Task: estimate the PBEsol + non-self-consistent spin-orbit coupling on rescaled r2SCAN geometries result for W (Im-3m) (remark: not checked against measurements).
Answer: bulk ballistic conductance per unit area along [10-1] at 300 K 0.824 ×10¹⁵ S/m²

Task: estimate the ωB97X-D3(BJ) result for the entrance-channel complex of the gas-phase RhCl(CO)2 + SiH3N(CH3)2 → Rh(N(CH3)2)(CO)2 + SiH3Cl exchange reaction (2S+1 = 1).
Answer: Si-Cl internuclear distance for the bond formed in going from reactants to products 3.07 angstrom and Si-Cl Mayer bond order (bond formed by the reaction) 0.11

Task: estimate the rev-vdW-DF2 with spin-orbit coupling result for 4-layer MoSe2 with AbA BcB AbA BaB stacking (stacking written from the bottom layer up, anion sites capitalized) (remark: not checked against measurements).
Answer: valence band edge E_v at the zone centre relative to the vacuum above the top surface -5.196 eV, contribution of layer 1 from the bottom to the valence band maximum 13 %, contribution of layer 2 from the bottom to the valence band maximum 50 %, contribution of layer 3 from the bottom to the valence band maximum 32 %, contribution of layer 4 from the bottom to the valence band maximum 5 % and CBM at 0.56 of Γ→K vs. vacuum (top surface) -4.284 eV

Task: estimate the harmonic transition-state theory on r2SCAN+rVV10//rev-vdW-DF2 result for CH2OH(ads) → HCHO(ads) + H(ads) on Al-terminated Al3Ta(110) (remark: the same calculation in rev-vdW-DF2 missed its lab check on barriers).
Answer: log10 of the forward rate coefficient in s⁻¹ at 200 °C 6.9, log10 of the forward rate coefficient in s⁻¹ at 300 °C 7.9 and log10 of the forward rate coefficient in s⁻¹ at 400 °C 8.6